First-principles data

| crystal | system | method | remark | result |
|---|---|---|---|---|
| wurtzite ZnO | (0001) film at 0% biaxial strain, uniform polarization reversal through the layered hexagonal structure | RPA@r2SCAN on r2SCAN+rVV10 geometries | not checked against measurements | energy barrier to polarisation reversal, ΔE_b 278.1 meV per formula unit |
| wurtzite GaN with B on 4.17% of the cation sites | (0001) film at -3% biaxial strain, one quasi-random Ga46B2N48 cell, lowest unconstrained path found for polarization reversal in 48 formula units | r2SCAN+rVV10 | not checked against measurements | energy barrier to polarisation reversal, ΔE_b 130.6 meV per formula unit |
| wurtzite AlN with B on 8.33% of the cation sites | (0001) film at -1% biaxial strain, one quasi-random Al44B4N48 cell, lowest unconstrained path found for polarization reversal in 48 formula units | PBEsol | not checked against measurements | energy barrier to polarisation reversal, ΔE_b 87.3 meV per formula unit |
| wurtzite-structure Al0.75Sc0.25N with 16.7% of its cation sites occupied by Y | zero stress, single Al28Sc12Y8N48 SQS, lowest-energy unconstrained switching path found, 48 f.u. reversed | PBEsol | not checked against measurements | energy barrier to polarisation reversal, ΔE_b 42.1 meV per formula unit |
| wz-AlN:Ca,Zr with 12.5% Ca and 12.5% Zr as percentages of all cation sites | zero stress, single Al36Ca6Zr6N48 SQS, lowest-energy unconstrained switching path found, 48 f.u. reversed | r2SCAN | not checked against measurements | energy barrier to polarisation reversal, ΔE_b 51.3 meV per formula unit |
| Hf0.5Zr0.5O2 (polar orthorhombic Pca2₁) doped with Nd on 12.5% of the cation sublattice and charge-balanced by vacancies on 3.12% of O sites | stress-free, one Hf14Zr14Nd4O62 SQS, homogeneous ferroelectric reversal, oxygen shifting across the cation planes via the Pbcm phase | HSE06 on r2SCAN+rVV10 geometries | not checked against measurements | energy barrier to polarisation reversal, ΔE_b 185.2 meV per formula unit |
| HfO2 in the polar orthorhombic phase (space group Pca2_1, No. 29) with uncompensated V_O on 1.56% of O sites | (111) film at +2% biaxial strain, Hf32O63 cell, uniform polarization reversal through the tetragonal structure | r2SCAN+rVV10 | not checked against measurements | energy barrier to polarisation reversal, ΔE_b 66.4 meV per formula unit; energy of the polarization-reversed state with respect to the starting state, for a fixed dopant arrangement 2.1 meV per formula unit; P_s = ΔP/2 along the c axis 49.3 μC cm⁻²; out-of-plane spontaneous polarisation 28.2 μC cm⁻² |
| HfO2 (Pca2₁) doped with Ti at 6.25% of the cation sublattice | (111)-oriented film at +3% epitaxial strain, biaxial, one Hf30Ti2O64 special quasirandom structure, uniform switching through the t-phase | LDA | not checked against measurements | energy barrier to polarisation reversal, ΔE_b 43.0 meV per formula unit; energy of the polarization-reversed state with respect to the starting state, for a fixed dopant arrangement 7.3 meV per formula unit; P_s = ΔP/2 along the c axis 47.0 μC cm⁻² |